crystal  symmetry  case  functional  remark  result  expt.
CaZrP  P4/nmm, tetragonal  -  MGGAC  -  theoretical E$_{gap}$ 0.00 eV  -
TiCoAl  P$\bar{6}$2m, hexagonal  -  PET-OMat-S (machine-learned potential)  -  formation enthalpy -0.51 eV/atom  -
Ca2Au3Zn6  P31m  neutral Ca-on-Zn antisite (8-fold site), 33-atom cell  r²SCAN  -  N(E) within ~0.4 eV of E$_F$ 0.384 states/eV per atom  -
V3Mn4Ga  Pmmm  Pb substituting for Ga, 1 in 4  r²SCAN  doubtful  length of lattice vector a 3.105 Å; lattice parameter b 4.286 Å; lattice constant c 8.547 Å; average distance from the impurity site to the 14 nearest atoms 2.894 Å; volumetric strain based on volume per atom 4.773 %  -
Sc$_8$Ru$_2$Al  Cm, monoclinic  substitutional Y on the Sc site (YSc) (5-fold site), 1 in 24  PET-OMat-S (machine-learned potential)  -  substitutional energy 0.11 eV  -
stannite Cu$_2$CdSnTe$_4$  -  substitutional Ag on the Cu site (AgCu), 1 in 8  revPBE0  -  theoretical E$_{gap}$ (HOMO-LUMO) 1.256 eV  -
Ti3Pd  Pm-3n  Pt substituting for Pd, 1 in 8  r²SCAN  -  length of lattice vector a 5.039 Å; average distance from the impurity site to the 12 nearest atoms 2.804 Å; volumetric strain based on volume per atom -0.122 %  -
PtCo$_8$  I4/mmm, tetragonal  -  PET-OMat-S (machine-learned potential)  -  polycrystalline shear modulus in the Voigt-Reuss-Hill approximation 93.16 GPa; E$_{VRH}$ 236.2 GPa; elastic stiffness c11 324.1 GPa; elastic stiffness c12 54.31 GPa; elastic stiffness c13 132.0 GPa; elastic stiffness c33 238.9 GPa  -
TiNb2C  P63/mmc  (10-10) surface, 5.3 Å film  HSE  doubtful  E$_{vac}$ − E$_F$ 3.60 eV  -
SnC$_5$Si$_2$  I$\bar{4}$, tetragonal  -  r²SCAN  -  formation enthalpy 0.47 eV/atom  -
Ti$_2$CuAlPt  Amm2, orthorhombic  -  SOGGA11  -  N(E) within ~0.4 eV of E$_F$ 0.967 states/eV per atom  -
Y3Co  Pnma  (001) surface, 12.3 Å film  HSE  -  theoretical E$_{gap}$ 0.00 eV  bulk Y3Co (Pnma): band gap 0 eV (a metal, no gap)
Zn2CdHgSe4  I-42m  -  GGA-PBEsol  -  formation enthalpy -0.51 eV/atom  -
Ni6InSb  P-6m2  neutral Ni vacancy (site 1 of 2), 24-atom cell, from the pure elements  DFT-LDA  doubtful: it includes the strain energy of another functional's geometry  E$_{form}$ 1.00 eV  -
MnRuSe$_2$  P$\bar{4}$m2, tetragonal  two-dimensional structure, 3 layers  rVV10  -  cleavage energy 0.50 J m⁻²  -
BaGaGeH  P3m1  neutral Ga vacancy, 36-atom cell  r²SCAN  -  average outward displacement of the defect's nearest neighbors 0.522 Å; max. displacement of host atoms 0.522 Å  -